{"formula": "reaction TaF3(OH)(g) + e⁻ → TaF2(OH)⁻(g) + F(g)", "xc": "ωB97M-V//ωB97X-D3(BJ)", "remark": "not checked against measurements", "thermochemical threshold at 0 K [eV]": 5.24}
{"formula": "dissociative attachment of an electron to an isolated GeCl2(py) molecule to give GeCl(py) and an atomic chlorine anion", "case": "py: pyridine", "xc": "B2GP-PLYP-D3(BJ)//ωB97X-D3(BJ)", "remark": "not checked against measurements", "thermochemical threshold at 0 K [eV]": 0.54}
{"formula": "formation of the IF2⁺/F⁻ ion pair in electron collisions with free IF3 molecules", "xc": "B2GP-PLYP-D3(BJ)//ωB97X-D3(BJ)", "remark": "not checked against measurements", "thermochemical threshold at 0 K [eV]": 9.44}
{"formula": "gas-phase dissociative ionization e⁻ + SiMe3(OH) → SiMe3⁺ + OH + 2 e⁻", "xc": "PBE0-D3(BJ)//ωB97X-D3(BJ)", "remark": "not checked against measurements", "thermochemical threshold at 0 K [eV]": 11.58}
{"formula": "gas-phase ion-pair formation e⁻ + OsCp2 → OsCp⁺ + Cp⁻ + e⁻", "xc": "B2GP-PLYP-D3(BJ)//ωB97X-D3(BJ)", "remark": "not checked against measurements", "thermochemical threshold at 0 K [eV]": 11.20}
{"formula": "the gas-phase dissociative ionization e⁻ + Al(NMe2) → Al + NMe2⁺ + 2 e⁻", "xc": "CCSD(T)//ωB97X-D3(BJ)", "remark": "not checked against measurements; a ground state's spin is unsure; the ion is taken intact, though it has a lower isomer", "thermochemical threshold at 0 K [eV]": 12.75}
{"formula": "gas-phase dissociative electron attachment e⁻ + InMe2I → InMe2⁻ + I", "xc": "r2SCAN-D4//ωB97X-D3(BJ)", "remark": "not checked against measurements", "thermochemical threshold at 0 K [eV]": 1.98}
{"formula": "the gas-phase dissociative electron attachment e⁻ + SbFCl → SbCl⁻ + F", "xc": "CCSD(T)//ωB97X-D3(BJ)", "remark": "not checked against measurements", "thermochemical threshold at 0 K [eV]": 2.84}
{"formula": "the gas-phase dissociative ionization e⁻ + AlMe2(Me-amd) → AlMe2⁺ + Me-amd + 2 e⁻", "case": "Me-amd: N,N'-dimethylacetamidinato", "xc": "B2GP-PLYP-D3(BJ)//ωB97X-D3(BJ)", "remark": "not checked against measurements", "thermochemical threshold at 0 K [eV]": 11.35}
{"formula": "gas-phase dissociative ionization e⁻ + PHMe2 → PHMe⁺ + CH3 + 2 e⁻", "xc": "r2SCAN-D4//ωB97X-D3(BJ)", "remark": "not checked against measurements", "thermochemical threshold at 0 K [eV]": 11.68}
{"formula": "gas-phase dissociative electron attachment e⁻ + Htriaz → triaz⁻ + H", "case": "parent molecule: 1,3-diisopropyltriazene, triaz: the neutral radical of the 1,3-diisopropyltriazenido ligand", "xc": "ωB97M-V//ωB97X-D3(BJ)", "remark": "not checked against measurements", "thermochemical threshold at 0 K [eV]": 2.05}
{"formula": "gas-phase dissociative ionization e⁻ + InH2(OMe) → InH(OMe) + H⁺ + 2 e⁻", "xc": "PBE0-D3(BJ)//ωB97X-D3(BJ)", "remark": "not checked against measurements", "thermochemical threshold at 0 K [eV]": 16.45}